At the r²SCAN level, the (021) surface of Pt5Sb3 in Pbam shows a surface energy of 0.4 J/m2. According to HSE06 (on a learned potential's structures, which DFT didn't relax again where its forces were small, with any size correction from that potential's own relaxations, and in HSE06's lattice), NaBaHfSbO6 in F-43m (ion: Cu, by: interstitial, directions: 1) has a migration barrier for interstitial Cu along the easiest path, by HSE06 of 2.87 eV. According to r2SCAN+rVV10, RbAsS₆ in P2₁/m, monoclinic has a density of 2.66 g/cm³, an energy above competing phases of 45 meV/atom and a cohesive energy of 3.15 eV/atom. According to r2SCAN+U, CrTi23O48 in Cm (remark: the magnetic order is undecided) has a magnetic moment of 0.0 μB/atom. At the r2SCAN+rVV10 level, MnIn₁₆GeAs₆Se₃₆ in P1, triclinic shows a shear modulus of 11 GPa and a Young's modulus of 30 GPa. At the r²SCAN level, La3SmNi4 in Pmm2 shows a density of 7.48 g/cm³, an energy above competing phases of 3 meV/atom and a states at Fermi level of 0.74 per eV per atom. At the r²SCAN level, Mn₅Rh₄Au₄Sn in Pmmn, orthorhombic shows a volume of 16 Å³/atom. At the r²SCAN level, MoZn₂Al₅ in P3, trigonal shows a density of 5.00 g/cm³, an energy above competing phases of 39 meV/atom, a cohesive energy of 3.48 eV/atom and a states at Fermi level of 0.24 per eV per atom.